Within r²SCAN+rVV10, a surface Al atom (bonded to 6 Ru and 4 Al, and to Pt of the adsorbate; 0.2 Å below the adsorbate-free surface's top heavy atom; one of 2 alike) beside intact adsorbed Pt(MeCp)Me3 on bare RuAl(110) (coverage 1.00 per nm²) (remark: partly dissociated, with a bond stretched by over 18%; at best metastable, as a reacted form is lower) is found to have a length of the shortest aluminum–ruthenium bond of 2.44 angstrom, a longest Al-Ru bond distance of 2.71 angstrom, a shortest Al-Al bond distance of 2.84 angstrom, a max. Al-Al bond distance of 2.99 angstrom and an Al–Pt bond length to the adsorbate of 2.36 angstrom.